First-principles data

Crystal; Symmetry; Case; Functional; Remark; Result
SnSi5Ge6; Pmm2; -0.5% uniaxial strain along [100]; HSE06; doubtful: the step to a band edge, which was taken from another method's bands, may not hold here; calculated minimum direct band gap 0.841 eV
CdZnTe2; Pmc21; -; Stillinger-Weber (force field); without LO-TO splitting; ω_max(Γ) 265 cm-1